DFT results

Crystal & Symmetry & Case & Method & Result \\
\hline
rhombohedral sodium neodymium selenide (NaNdSe$_{2}$) & R$\bar{3}$m & - & a fit to the RPA's screening (on r2SCAN's bands) & range-separation parameter 1.17 Å⁻¹ \\
tetragonal Ca$_{3}$Zn$_{2}$Ta$_{2}$SiO$_{12}$ & I4$_{1}$/acd & (100) surface & r2SCAN & surface energy per unit area 1.39 J/m² \\
rhombohedral lithium zirconium nitride (Li$_{17}$Zr$_{9}$N$_{17}$) & R3m & - & r2SCAN & G 109 GPa; elastic modulus 258 GPa \\
rhombohedral Bi$_{2}$GeS$_{4}$ & R$\bar{3}$m & - & r2SCAN+rVV10 & volume per atom 24.3 A^3/atom \\